DFT results

Compound, Symmetry, Functional, Remark, Highest-frequency Γ mode without LO–TO splitting [cm⁻¹]
rhombohedral HgP (mercury phosphide), R-3m, r²SCANh, without LO-TO splitting, 537